First-principles data

LaYSeS (R3m), neutral Se vacancy, 28-atom cell by r²SCAN+SOC -> mean density of states in a window of roughly ±0.4 eV centred on E$_{F}$ 0.478 states/eV per atom
Ti2WGe2 (P4/mbm), neutral N interstitial, 30-atom cell by HSE06 -> mean density of states in a window of roughly ±0.4 eV centred on E$_{F}$ 0.394 states/eV per atom